crystal  system  method  remark  share of the conduction band edge on Mn [%]  spin splitting of the conduction band edge (minority minus majority) [eV]
Mn-substituted In2O3 (Ia-3, 3.12% of In atoms replaced, dopant density 9.5×10²⁰ cm⁻³)  periodic array of neutral dopants, site beside 6 O, at the undoped r2SCAN lattice, site symmetry 2, no spin-orbit coupling  TASK on r2SCAN geometries  not checked against measurements; another form is close in energy, and other methods may prefer it  0.5  0.020